Simulation summary

At the HSE06-D3(BJ)//r²SCAN+rVV10 level, the etch step *Ga + *OH + HI(g) → *Ga-I + H2O(g) (HI turning OH into H2O) on β-Ga2O3(010) hydroxylated to 5.8 terminal OH and 5.8 bridging OH per nm² (supercell cross-section 1.37 nm²) (remark: the saddle covers only a later part of the step) shows a calculated gap of the thin slab with its surface states (at the transition state) of 2.91 eV.
At the HISS level, vacant O site in amorphous InGaZnO4 (270 K/ps quench) (remark: a learned potential made the glass; not checked against measurements) shows a standard deviation over sites of the lowest single-hop barrier (charge +2, the vacancy moves) of 0.29 eV.
At the B2GP-PLYP-D3(BJ)//ωB97X-D3(BJ) level, the gas-phase ion-pair formation e⁻ + Sn(OH)(iPr-amd) → Sn(iPr-amd)⁺ + OH⁻ + e⁻ (iPr-amd: N,N'-diisopropylacetamidinato) (remark: not checked against measurements) shows a thermochemical threshold energy at 0 K of 7.63 eV.
At the RPBE ΔSCF on r²SCAN+rVV10 geometries level, a C atom (in C3NiO3; bonded to O and Ni, and to Rh of the surface; one of 2 alike) of the adsorbed product of the step Ni(CO)4 → Ni(CO)3* + CO* on bare Rh(111) (coverage 1.01 per nm²) (remark: its lab check passed, but had no case like this; the product may have lower forms) shows a core-level C 1s binding energy (from the Fermi level, calibrated to one measured line) of 285.60 eV.
According to HISS, interstitial Si near the interface of HfO2/SiO2 on Si(001) (2.6 Å into the amorphous SiO2 from interface 1, the upper (001) face of Si against SiO2, bonded to 2 O at charge +2, bonded to 1 O + 2 Si at charge -2) (remark: one site in one model; one charge is only metastable; includes a wider rearrangement of the stack; the defect moves or rebonds away from this site; its depth differs with its charge; the same calculation in HSE06 missed its lab check) has a transition level above valence band of Si (+2/0) of -0.44 eV.
According to CCSD(T)//ωB97X-D3(BJ), the gas-phase dissociation MgH(NEt2) → MgH + NEt2 (remark: not checked against measurements) has a bond dissociation energy at 0 K of 3.17 eV.
At the HSE06-D3(BJ)//r²SCAN+rVV10 level, the reaction Al* + 3 F* + H(Me2amd)(g) → Al vacancy + AlF2(Me2amd)(g) + HF(g) (Me2amd = N,N'-dimethylacetamidinate) at a top Al atom (originally bonded to 6 F) on α-AlF3(01-12), six-coordinated site (1.92 nm^2 surface supercell) (remark: r2SCAN+rVV10 missed its lab check on which materials etch) shows an overall reaction energy per atom removed of 4.82 eV.
At the optB88-vdW on rev-vdW-DF2 geometries level, an ordered monolayer of the sulfonic acid C4H10O3S (R-SO3H → RSO3* + H*, R = butyl, H* on a surface anion) on rutile SnO2, clean (110) surface (remark: this kind of calculation missed its lab check; sensitive to the slab's thickness; at one density or more, not every molecule is bonded to the surface) shows a packing density with the lowest energy per molecule (out of 2.33, 3.11 and 4.66) of 2.33 molecules/nm².
According to TASK, the nitrogen-vacancy–hydrogen complex near the interface of Al2O3-capped Al0.25Ga0.75N(0001) (1.5 Å deep in Al0.25Ga0.75N, interface 1, Ga-face (0001) Al0.25Ga0.75N/Al2O3) (remark: one site in one model; a metastable level in HSE06; includes a wider rearrangement of the stack; the same calculation in HSE06 missed its lab check) has a transition level above valence band of Al0.25Ga0.75N (+1/0) of 1.49 eV.
According to r2SCAN, the nitrogen–aluminum complex (N_{B}–Al_{B}) in h-boron nitride (at the measured lattice, charge +2, C1 symmetry, atom: the defect's N, with 3 N as neighbours) has a single-atom (Einstein) wavenumber (stiffest axis, with all other atoms held) of 1164 cm-1, a single-atom (Einstein) wavenumber (middle axis, with all other atoms held) of 1059 cm-1 and a single-atom (Einstein) wavenumber (softest axis, with all other atoms held) of 612 cm-1.
At the LAK ΔSCF on r²SCAN geometries level, an O atom (of a hydroxyl; neighbours Ga at 1.98 Å (which has 5 O), In at 2.29 Å (6 O); H at 0.966 Å; 0.97 Å from the defect) at interstitial H (charge -1; as a hydroxyl; nearest metals Ga at 2.4 Å, Ga at 2.4 Å, Ga at 2.5 Å, In at 2.6 Å and Ga at 2.8 Å) in amorphous indium gallium zinc oxide with an atomic ratio of In:Ga:Zn = 1:4:1 (remark: a learned potential made the glass; metals trap two of the electrons, and in HSE06 such forms are almost never as stable as charge +1; includes a lasting rearrangement of the glass; without the cell's charged background, about 0.2 eV higher per unit of positive charge) shows a core-level O 1s binding-energy shift (relative to its element's mean in the defect-free film) of 0.86 eV.
At the r²SCAN-D4/SMD//B3LYP-D4 with 12 explicit outer waters level, the formation of [Co(C2H3O2)3(H2O)3]⁻ from [Co(C2H3O2)2(H2O)4] and C2H3O2⁻ in aqueous solution with release of H2O (ligand, in any protonation state: acetate) (remark: the same calculation in ωB97M-V/SMD missed its lab check; the method's mean absolute error on like measurements is 2.9 log units) shows a log10 of the binding constant at 25 °C of 1.4.
According to r²SCAN with half a core hole, an O atom (neighbours Ga at 1.95 Å (which has 5 O), Ga at 2.01 Å (5 O), In at 2.18 Å (6 O), In at 2.42 Å (5 O)) in amorphous indium gallium zinc oxide with an atomic ratio of In:Ga:Zn = 2:2:1 (no defects, quench #5, broadening = 1 eV, energy calibrated to expt. ZnO peak) (remark: such values missed their lab check; a learned potential made the glass) has an onset of the O K-edge absorption (where the cross-section reaches 0.25 Mb) of 532.01 eV, a centroid of the O K-edge absorption (over 528 to 548 eV) of 538.77 eV, a peak energy of the O K-edge absorption (1st of 2 peaks) of 533.9 eV and a peak energy of the O K-edge absorption (2nd of 2 peaks) of 540.3 eV.
According to r2SCAN, an In atom (bonded to 5 O; to 4 O without the defect; 2.83 Å from the defect) at interstitial H (charge +1; as a hydroxyl; nearest metals In at 2.5 Å, Zn at 2.5 Å, In at 2.6 Å, In at 2.8 Å and In at 3.0 Å) in amorphous indium gallium zinc oxide with an atomic ratio of In:Ga:Zn = 4:1:1 (remark: not checked against measurements; a learned potential made the glass; without the cell's charged background, about 0.2 eV higher per unit of positive charge; with the core hole its sign may differ) has an initial-state In 1s binding-energy shift (relative to its element's mean in the defect-free film) of 0.20 eV and an initial-state In 1s binding-energy shift (relative to the same atom without the defect) of 0.11 eV.
At the r²SCAN-D4/SMD//B3LYP-D4 with no outer waters and a literature proton hydration energy level, the aqueous equilibrium [TeO(HO2)2(OH)3]⁻ ⇌ [TeO2(HO2)2(OH)2]²⁻ + H⁺ (ligand, in any protonation state: peroxide) (remark: the same calculation in ωB97M-V/SMD missed its lab check; the method's mean absolute error on like measurements is 4.0 log units) shows a pKa at 25 °C of 10.8.
According to ωB97M-V/SMD//B3LYP-D4, F⁻-induced rupture of the Si–Si bond in the model silicon cluster SiH2(OH)-SiH3 in water with NH4⁺ present (explicit solvation by 3 extra waters, 1 molar etchant in preassociated form, associative channel) (remark: this method missed its lab check) has a Gibbs energy barrier at 25 °C (largest rise from the reactants or any minimum reached first) of 55.8 kJ/mol and a log10 of the Eyring rate per bond in s⁻¹ (25 °C, 1 mol/L of preassociated etchant) of 3.0.
According to r²SCAN with semicore states, an O atom (bonded to 2 Ga and 1 Zn at 1.84 to 1.93 Å) in amorphous gallium-zinc oxide (5:1 Ga:Zn) (melt-quench model no. 4, without defects) (remark: such values missed their lab check; a learned potential made the glass) has a quadrupole coupling C_Q of ¹⁷O of 5.20 MHz.
According to rev-vdW-DF2, the band of the symmetric Si-C stretch of CH3 bonded to Si (mixed with the symmetric Si-O stretch of O bonded to two Si; motion of the slab's own bonds; one mode per cell) at the reacting site after the step O-H* + SiMe3(NC4H8) → O-SiMe2(NC4H8)* + CH4 on alpha-cristobalite SiO2 (101) surface carrying 4.9 × 10¹⁴ single silanols/cm² (supercell cross-section 1.6 nm²) (remark: the product may have lower forms) has a mean length of the stretching bonds of 1.863 Å.
At the HSE06 ΔSCF on r²SCAN+rVV10 geometries level, a surface Zn atom (bonded to 4 O; 1.4 Å below the adsorbate-free surface's top heavy atom) beside the adsorbed product of the step OH* + NH3 → NH2* + H2O on (0001) face of wurtzite-structure ZnO after hydroxylation, carrying 5.6 OH bridges per nm² (adsorbed at a surface density of 0.92 × 10¹⁴ per cm²) (remark: the slab has an unscreened polarization field; the slab's own field lowers the top's lines by roughly 0.2 eV against the substrate's; its calibration, in a metal, may not carry over; the product may have lower forms) shows a core-level Zn 2p3/2 binding energy (from the vacuum level of the adsorbate-free surface, calibrated to one measured line) of 1024.84 eV.
According to r²SCAN on HSE06 geometries, Al on Si's site next to Cl on C's site in 4H-SiC (space group P63mc) (4H polytype, charge +1, spin 1/2, on the hexagonal site of C and the hexagonal site of Si, about Cs symmetry, nucleus: Si with 4 C at 1.89 to 1.91 Å and 1 Si at 2.64 Å, 2.64 Å from the atom with the most spin) has a net spin on the atom (in its Voronoi cell) of 0.051 electrons.
According to RPBE on r²SCAN+rVV10 geometries, a shorted metal-ferroelectric-metal structure of Pca2_1 HfO2(111) with Ru(0001) as top and bottom electrodes (6 cation planes thick, hcp Ru strained to fit the film, abrupt single-domain model, polarization counted from cubic fluorite, with 1/2 O removed and 1/2 N added for each outermost cation at its top interface) (remark: not checked against measurements; such voltages were far off in lab checks, mostly with the wrong sign) has a built-in voltage (top electron barrier minus bottom, at zero displacement field) of -0.19 V.
At the transition-state theory on PBEsol level, an isolated Sb adatom on Pd(100) (remark: the same calculation in r2SCAN+rVV10 missed its lab check on barriers; the prefactor is assumed, and may be tenfold off) shows a rate per path of exchange with a surface atom (25 °C) of 1.7e-05 s⁻¹, a rate per path of exchange with a surface atom (100 °C) of 0.049 s⁻¹, a rate per path of exchange with a surface atom (250 °C) of 440 s⁻¹ and a rate per path of exchange with a surface atom (400 °C) of 69000 s⁻¹.
At the ωB97X-D3(BJ) level, gaseous Ru(CO)2(tBu-dad)⁺ (doublet, cation of: dicarbonyl(1,4-di-tert-butyl-1,4-diazabutadiene)ruthenium) shows a Ru-C distance (center to ligand) of 1.896 Å, a Ru-N distance (center to ligand) of 2.169 Å, a C-Ru-C angle of 85 degrees, a smallest C-Ru-N angle of 99 degrees, a largest C-Ru-N angle of 176 degrees and a N-Ru-N angle of 77 degrees.
At the HSE06 level, interstitial Na in GaAlSb2 (space group P-4m2) (an ordered alloy, with the pure elements as reservoirs) (remark: a lower state may be missing; not checked against measurements) shows a formation energy with Fermi level in mid gap of 0.25 eV, a most stable charge with Fermi level in mid gap of 1 e and a formation energy with Fermi level at valence band top (charge +1) of -0.30 eV.
At the LAK on r²SCAN geometries level, a Zn atom (bonded to 3 O and 2 H; to 4 O without the defect; 1.70 Å from the defect) at an O vacancy holding two H (charge 0; as two H on metals; the missing O was bonded to 2 Ga and 1 Zn; nearest metals Zn at 1.7 Å, Ga at 2.3 Å, Ga at 2.3 Å, Zn at 3.4 Å and Ga at 3.4 Å) in amorphous Ga-Zn oxide (Ga:Zn = 1:2) (remark: such values missed their lab check; a learned potential made the glass) shows a quadrupole coupling C_Q of ⁶⁷Zn of 12.3 MHz.
According to HSE06 ΔSCF on r²SCAN geometries, an O atom (neighbours Zn at 1.97 Å (which has 4 O), Zn at 2.02 Å (4 O), Zn at 2.04 Å (4 O), In at 2.22 Å (6 O)) in amorphous indium-zinc oxide (1:3 In:Zn) (melt-quench model no. 5, without defects) (remark: not checked against measurements; a learned potential made the glass) has a core-level O 1s binding-energy shift (relative to its element's mean in the defect-free film) of 0.37 eV.
According to a mean-field microkinetic model on r²SCAN+rVV10//rev-vdW-DF2 (worse than guessing on published processes), thermal ALD of NiSi on Ni/Si-terminated NiSi(111) from Ni(EtCp)2, then Si3H8 (doses: 10 Pa for 2 s then 100 Pa for 10 s, with 5 s purges) (remark: this model missed its lab check; growth from the precursor alone may be false; the model has no sink for the precursor's carbon, so any that stays limits growth; no growth of NiSi, with solid SiC favoured; that may be false, as this functional puts deposition too far uphill; not yet steady) has a net Ni growth per cycle (300 °C) of 0.049 atoms/nm² and a net Si growth per cycle (300 °C) of 0.098 atoms/nm².
According to r²SCAN+rVV10, an isolated In adatom on clean β-Si3N4(0001) (adsorbed without reacting with the surface) (remark: this method missed its lab check; the surface is metastable, as it has a lower form) has a binding energy against the free atom (positive if bound) of 3.10 eV.
According to DD-r²SCAN, the fluorine–aluminum complex (F_{O}–Al_{Si}) in zircon-type ZrSiO4 (most favourable atomic arrangement for each defect charge) (remark: the supercell may bias an open shell's anisotropy; not checked against measurements) has a slope of the formation energy with tensile biaxial strain in the (001) plane (charge -1, Fermi level at the valence band top) of -131 meV/%, a slope of the formation energy with tensile strain under uniaxial stress along [100] (charge -1, Fermi level at the valence band top, minimum over orientations) of -80 meV/% and a slope of the formation energy with tensile strain under uniaxial stress along [100] (charge -1, Fermi level at the valence band top, maximum over orientations) of -45 meV/%.
At the RPBE//r²SCAN+rVV10 level, the reaction F(g) → F(surface) on clean Au(100) surface after uptake of 8.9 F atoms/nm² (1.34 nm^2 surface supercell) (remark: r2SCAN+rVV10 missed its lab check; a rebuilt layer, which a real surface needn't reach) shows a mean reaction energy (from zero up to this coverage) of -2.48 eV.
At the PBE0-D3(BJ)/SMD//B3LYP-D4 level, aqueous acid attack by H3O⁺ on cluster-modeled SiO2 (SiF3-OSi(OH)3) with hydrolytic Si-O bond rupture (2 added explicit waters, c(etchant) = 1 mol/L, along the associative path) (remark: this method missed its lab check; probably too high, as the hydronium must stay beside the bond) shows a Gibbs energy of the reactant complex relative to the separated reactants (25 °C) of 20.9 kJ/mol, a Gibbs energy of the first transition state relative to the separated reactants (Si-O forms, 25 °C) of 48.0 kJ/mol, a Gibbs energy of the first intermediate relative to the separated reactants (adduct, 25 °C) of 40.9 kJ/mol, a Gibbs energy of the second transition state relative to the separated reactants (Si-O forms, 25 °C) of 74.7 kJ/mol, a Gibbs energy of the second intermediate relative to the separated reactants (adduct, 25 °C) of 67.9 kJ/mol and a Gibbs energy of the third intermediate relative to the separated reactants (adduct, 25 °C) of 64.6 kJ/mol.
At the r2SCAN level, Ca on Ga's site next to a vacancy of N in wurtzite GaN (space group P63mc) (charge +2) (remark: such values missed their lab check, which had only other elements) shows an initial-state Ga 2p binding-energy shift from the perfect crystal (one atom 2.8 Å from the defect's centre, the lower in value of 2 sorts there) of 1.73 eV, an initial-state Ga 2p binding-energy shift from the perfect crystal (mean over 2 atoms 2.8 Å from the defect's centre, the higher in value of 2 sorts there) of 1.88 eV, an initial-state Ga 2p binding-energy shift from the perfect crystal (one atom 3.1 Å from the defect's centre) of 0.68 eV and an initial-state Ga 2p binding-energy shift from the perfect crystal (mean over 2 atoms 3.4 Å from the defect's centre) of 0.46 eV.